Calculated properties

1. Co-Ni-Pt compound CoNiPt2 (Pmmm), 17% unlike-species pairs, Pmmm ordering: PET-OMat-S (machine-learned potential) average volume per atom 13.4 Å³ per atom
2. Na2BaSrB2O6 (Cm): DFT-PBEsol average volume per atom 12.7 Å³ per atom
3. Gd3O (gadolinium oxide) (P6322): DFT-HSE06 average volume per atom 24.3 Å³ per atom
4. HZO (HfZrO4) (Cmmm): TM average volume per atom 12.7 Å³ per atom